DFT results

| Compound | System | Theory | Remark | Bond dissociation energy D_0 [eV] |
|---|---|---|---|---|
| gas-phase dissociation AlMe2(GeH3) → AlMe2 + GeH3 | - | CCSD(T)//ωB97X-D3(BJ) | not checked against measurements | 3.03 |
| gas-phase dissociation B(iPr)Cl2 → B(iPr)Cl + Cl | - | r²SCAN-D4//ωB97X-D3(BJ) | not checked against measurements | 5.09 |
| the gas-phase dissociation RhH → Rh + H | - | PBE0-D3(BJ)//ωB97X-D3(BJ) | not checked against measurements; a ground state's spin is unsure; an atom's spin-orbit lowering may be too small | 2.80 |
| gas-phase dissociation Rh(MeCp)(CO)2 → Rh(MeCp)(CO) + CO | - | B2GP-PLYP-D3(BJ)//ωB97X-D3(BJ) | not checked against measurements; a ground state's spin is unsure | 2.47 |
| gas-phase dissociation ZrCp(NMe2)3 → ZrCp(NMe2)2 + NMe2 | - | ωB97M-V//ωB97X-D3(BJ) | not checked against measurements | 3.54 |
| the gas-phase dissociation SiFBr → SiBr + F | - | r²SCAN-D4//ωB97X-D3(BJ) | not checked against measurements | 6.17 |
| gas-phase dissociation NEtMe → CH3CH2NCH2 + H | parent molecule: ethylmethylaminyl radical | r²SCAN-D4//ωB97X-D3(BJ) | not checked against measurements | 1.66 |
| gas-phase dissociation GeCl2(NCMe) → GeCl(NCMe) + Cl | NCMe: acetonitrile | r²SCAN-D4//ωB97X-D3(BJ) | not checked against measurements | 3.96 |
| LaF + O channel of gas-phase LaOF dissociation | - | ωB97M-V//ωB97X-D3(BJ) | not checked against measurements; spin-contaminated | 7.26 |
| gas-phase dissociation TiCp(OMe) → Ti(OMe) + Cp | - | PBE0-D3(BJ)//ωB97X-D3(BJ) | not checked against measurements; a ground state's spin is unsure | 4.50 |
| unimolecular gas-phase decomposition of NiCl2(OH2) to NiCl2 + H2O | - | r²SCAN-D4//ωB97X-D3(BJ) | not checked against measurements | 0.73 |
| gas-phase dissociation BH2(NHtBu) → BH2 + NHtBu | - | ωB97M-V//ωB97X-D3(BJ) | not checked against measurements | 5.90 |
| unimolecular gas-phase decomposition of Pt(CO)2(PH3) to Pt(CO)2 + PH3 | - | PBE0-D3(BJ)//ωB97X-D3(BJ) | not checked against measurements | 1.00 |
| unimolecular gas-phase decomposition of Mo(CO)4(NH3) to Mo(CO)4 + NH3 | - | ωB97M-V//ωB97X-D3(BJ) | not checked against measurements | 1.22 |
| the gas-phase dissociation BCl3(NH3) → BCl3 + NH3 | - | r²SCAN-D4//ωB97X-D3(BJ) | not checked against measurements | 0.96 |
| GaBr + Cl channel of gas-phase GaClBr dissociation | - | r²SCAN-D4//ωB97X-D3(BJ) | not checked against measurements | 2.30 |